First-principles data

Within r2SCAN+rVV10, the reaction Co(CO)3(NO) → O* + C3CoNO3* at a full inhibitor layer of aniline (bound by aniline → C6H6N* + ½ H2; 4.5 per nm²), less one molecule per cell, on bare (100) face of TiN (cell footprint 1.78 nm²) is found to have a reacting N-N distance at the transition state of 2.63 Å, a reacting N-O distance at the transition state of 1.85 Å and a reacting O-Ti distance at the transition state of 3.64 Å.